DFT (PBEsol) gives Ge₄Sn₂S₄TeSe (Cm, no. 8) (biaxially strained by -0.5% in the (001) plane) (remark: without LO-TO splitting) a highest phonon wavenumber at q = 0 (without LO–TO splitting) of 247 cm-1.

DFT (PBEsol) predicts that CaMgAsH (P4/nmm) (remark: without LO-TO splitting) has a highest phonon wavenumber at q = 0 (without LO–TO splitting) of 883 cm-1.

DFT (PBEsol) predicts that Sr2PtP (Amm2) (remark: without LO-TO splitting) has a highest phonon wavenumber at q = 0 (without LO–TO splitting) of 300 cm-1.

DFT (PBEsol) predicts that Ta₂V (P4/nmm, no. 129) (remark: without LO-TO splitting) has a highest phonon wavenumber at q = 0 (without LO–TO splitting) of 226 cm-1.